Simulation summary

At the RPBE//rev-vdW-DF2 level, the reaction CH3OH* → CH3* + OH* on Rh(111) precovered with 11.9 O per nm² (1.01 nm² cell) shows an activation barrier from the adsorbed reactant of 2.75 eV, a reverse activation barrier from the separately adsorbed products of 1.55 eV, an energy of the transition state relative to the gas-phase reactant of 2.64 eV and an energy of the transition state less that on the clean surface, both relative to the gas of 0.68 eV.